Within r²SCAN, Sn at a substitutional site adjacent to N at a substitutional site in c-Si (net spin 1 μB at charge 0 and 0 μB at charge -1) (remark: such energies were too low in their lab check) is found to have a vertical photoionization energy (electron release from charge -1) of 0.28 eV and a vertical emission energy if radiative (hole capture at charge -1) of 0.49 eV.